Bi2ClIS2 (Pm, #6) / vdW-DF3-opt2 (remark: doubtful: it includes the strain energy of another functional's geometry) / energy of mixing from BiSCl and BiSI in the P3m1 structure: 6.222 meV/atom